Calculated properties

Calculations on BaLa2Hg3 (P4/mmm, No. 123) with HSEsol yield a lowest optical phonon frequency at Γ (imaginary shown as negative) of 40.36 cm-1.
Calculations on K2SiP2 (Ibam) with r2SCAN yield a lowest optical phonon frequency at Γ (imaginary shown as negative) of 86.71 cm-1, a ⟨ε_∞⟩ of 4.998 and a mean long-wavelength refractive index of 2.236.
Calculations on AgGa2PTe2 (I-4m2, No. 119) with SevenNet-0 (machine-learned potential) yield a lowest optical phonon frequency at Γ (imaginary shown as negative) of 33.19 cm-1.
Calculations on Al4AsSb3 (R3m, No. 160) with LDA yield a lowest optical phonon frequency at Γ (imaginary shown as negative) of 44.55 cm-1.
With PET-OMat-S (machine-learned potential), we obtain for ScAu4 (I4/m) (+0.8% uniaxial strain along [110]) a lowest optical phonon frequency at Γ (imaginary shown as negative) of 66.98 cm-1.
With PET-OMat-S (machine-learned potential), we obtain for NbPd2 (Immm, No. 71) a lowest optical phonon frequency at Γ (imaginary shown as negative) of 127.0 cm-1.
With HISS+SOC, we obtain for Ca2AuAg (P4/mmm, No. 123) a lowest optical phonon frequency at Γ (imaginary shown as negative) of 29.52 cm-1.
With PBEsol, we obtain for CdHgZn2Te4 (Cm) (-1% uniaxial strain along [100]) a lowest optical phonon frequency at Γ (imaginary shown as negative) of 23.73 cm-1.